DFT results

| formula | symmetry | system | functional | result |
|---|---|---|---|---|
| eta2-AlCu | - | -1.2% biaxial strain in the (001) plane | EAM (force field) | elastic strain energy 3.675 meV per atom; mean biaxial stress (tension positive) -3.162 GPa |
| Pb5SeTe4 | R-3m | -4.5% uniaxial strain along [11-20] | PBEsol | elastic strain energy 10.64 meV per atom; σ (uniaxial, tension positive) -2.315 GPa |
| YAlO3 | No. 167 | +2% biaxial strain in the (0001) plane | LDA | elastic strain energy 12.33 meV per atom; mean biaxial stress (tension positive) 9.885 GPa |
| MoGeSi | I4mm | +2% biaxial strain in the (001) plane, other dimensions held | PET-MAD-S 1.6 (machine-learned potential) | elastic strain energy 15.44 meV per atom; mean biaxial stress (tension positive) 8.515 GPa |
| SnMoO4 | Cmmm | +1% biaxial strain in the (001) plane | MACE-MPA-0 (machine-learned potential) | elastic strain energy 1.698 meV per atom; mean biaxial stress (tension positive) 2.154 GPa |
| rock-salt SnTe | No. 225 | +0.8% uniaxial strain along [110] | r2SCAN | elastic strain energy 0.357 meV per atom; σ (uniaxial, tension positive) 0.452 GPa |
| Ag2NiSn | Pm | +1.5% biaxial strain in the (001) plane | PET-OMat-S (machine-learned potential) | elastic strain energy 2.510 meV per atom; mean biaxial stress (tension positive) 1.546 GPa |
| BaSrTi2O6 | No. 123 | +1.5% biaxial strain in the (100) plane, other dimensions held | PET-OMat-S (machine-learned potential) | elastic strain energy 6.580 meV per atom; mean biaxial stress (tension positive) 5.316 GPa |
| WMoCuAl5 | No. 123 | +1.5% biaxial strain in the (110) plane | PBE | elastic strain energy 7.437 meV per atom; mean biaxial stress (tension positive) 5.285 GPa |
| Sn3SiGe4 | No. 215 | -0.8% biaxial strain in the (001) plane | GFN1-xTB (tight binding) | elastic strain energy 0.860 meV per atom; mean biaxial stress (tension positive) -0.649 GPa |
| beta-WP2 | - | -1% biaxial strain in the (100) plane | CHGNet 0.3.0 (machine-learned potential) | elastic strain energy 1.417 meV per atom; mean biaxial stress (tension positive) -1.364 GPa |
| Cd2AsCl | No. 160 | +2.4% biaxial strain in the (0001) plane | WC | elastic strain energy 9.682 meV per atom; mean biaxial stress (tension positive) 2.266 GPa |